Crystal  Space group  Case  Theory  Remark  Result
electron-induced dipolar dissociation of gaseous MoHF2 into F⁻ and MoHF⁺  -  -  CCSD(T)//ωB97X-D3(BJ)  not checked against measurements  thermochemical threshold energy at 0 K 10.61 eV
alpha-quartz silica  P3_221  Cr interstitial (Cr_i), most stable configuration on the diffusion path  HSE  a rival form or path lies close; not checked against measurements  relaxation volume (charge 0) 27.5 Å³
gaseous InMe2(CH2SiMe3)  -  name: dimethyl(trimethylsilylmethyl)indium  binary-encounter-Bethe (BEB) theory on Hartree-Fock orbitals with an ωB97M-V threshold  not checked against measurements  total electron-impact ionization cross section at 10 eV 0.319 Å²; total electron-impact ionization cross section at 12 eV 1.09 Å²; total electron-impact ionization cross section at 15 eV 3.21 Å²; total electron-impact ionization cross section at 20 eV 9.01 Å²; total electron-impact ionization cross section at 30 eV 16.9 Å²; total electron-impact ionization cross section at 50 eV 23.4 Å²
gas-phase dissociative electron attachment e⁻ + SnMe(OH)3 → SnMe(OH)2 + OH⁻  -  -  B2GP-PLYP-D3(BJ)//ωB97X-D3(BJ)  not checked against measurements  thermochemical threshold energy at 0 K 2.16 eV
adsorbed BHBr2 on W(110)  -  -  detailed balance with unit sticking on rev-vdW-DF2  this method missed its lab check on binding energies; some starts fell apart, so it may be short-lived  log10 of the desorption rate constant in s⁻¹ (200 °C) -12.4; log10 of the desorption rate constant in s⁻¹ (300 °C) -7.3; log10 of the desorption rate constant in s⁻¹ (400 °C) -3.7
polar orthorhombic (Pca21) Hf0.5Zr0.5O2 with Ga on 6.25% of the cation sites and compensating vacancies on 1.56% of the O sites  -  (001) film at 0% biaxial strain, one quasi-random Hf15Zr15Ga2O63 cell, single domain, axis 1 the long one and 3 along the polarization as counted from fluorite  r2SCAN+rVV10  not checked against measurements  piezoelectric constant e33 -1.23 C/m²; piezoelectric constant e31 -1.48 C/m²; piezoelectric constant e32 -1.59 C/m²; piezoelectric constant e15 -0.22 C/m²; piezoelectric constant e24 0.88 C/m²
scission of surface-bound Rh(C2H4)2 into surface-bound Rh(C2H4) and C2H4 on Rh(111)  -  -  rev-vdW-DF2  this method puts whole depositions too far uphill  reaction energy (each species adsorbed separately) -0.11 eV
bare Ru(0001) surface  -  reaction [C2H5O]* + HfCp(NMe2)3 → NMe2* + [C2H5O]Hf(C5H5)(NMe2)2 (HfCp(NMe2)3 = (cyclopentadienyl)tris(dimethylamido)hafnium) at a full inhibitor layer of ethanol (bound by EtOH → C2H5O* + ½ H2; 5.7 per nm²), less one molecule per cell,, in-plane cell area 1.57 nm²  rev-vdW-DF2//r2SCAN+rVV10  not checked against measurements; from a constrained structure, not a true saddle; the products lie above the transition state  transition-state energy (relative to the separated reactants) 0.50 eV
the hcp Ti(0001) / Al-terminated θ-CuAl2(110) junction  -  listed from the bottom up, matched at 3:1 surface cells, strained by up to 3%, close-packed rows parallel  LDA + Landauer transport  the same calculation in r2SCAN missed its lab check on sharp joins of pure metals; an idealized interface; may not be converged; its magnetic state is unsure  specific resistance of one spin channel alone (spin up) 12.7 fΩ m²; specific resistance of one spin channel alone (spin down) 12.7 fΩ m²
(2×1)-reconstructed Si(100) surface with each dimer atom capped by a single H  -  band of the wag of CH2 bonded to C and N (mixed with the umbrella of CH3 bonded to C; one mode per cell) at the reacting site after the step Si-H* + Hf(NEtMe)4 → Si-NEtMe* + HfH(NEtMe)3, 1.2 nm² per periodic cell  r2SCAN+rVV10  the product may have lower forms  share of the named motion in the band 49 %
TaI3 adsorbed on (10-11)-oriented ε-TaN terminated by nitrogen atoms  -  -  detailed balance with unit sticking on optB88-vdW//rev-vdW-DF2  the same calculation in rev-vdW-DF2 missed its lab check on binding energies; some starts fell apart, so it may be short-lived  log10 of the desorption rate constant in s⁻¹ (200 °C) -51.1; log10 of the desorption rate constant in s⁻¹ (300 °C) -38.9; log10 of the desorption rate constant in s⁻¹ (400 °C) -30.3
gaseous ScMe2(OH)  -  name: hydroxodimethylscandium  ωB97M-V//ωB97X-D3(BJ)  -  Sc 4s share of the extra electron's orbital in the relaxed anion 34 %; Sc 3d share of the extra electron's orbital in the relaxed anion 30 %; share of the extra electron's orbital in the relaxed anion that lies outside the free atoms' occupied shells 30 %; root-mean-square radius of the extra electron's orbital in the relaxed anion 2.6 Å